Calculated properties

At the DFT-PBEsol level, PbB2CGe in Ima2 shows an a of 8.712 Å, a lattice parameter b of 6.452 Å, a c-axis lattice parameter of 5.591 Å, a density of 6.625 g/cc, a mean nearest-neighbor separation of 1.896 Å and a min. Ge–1NN distance of 1.983 Å.
At the DFT-r2SCAN level, W7Mo in No. 115 (under uniaxial strain of -3% in the [110] direction) shows an a of 5.033 Å, a c-axis lattice parameter of 5.060 Å, a density of 17.93 g/cc, a mean nearest-neighbor separation of 2.579 Å, a min. W–1NN distance of 2.516 Å and a longest W bond length in the first coordination shell of 3.133 Å.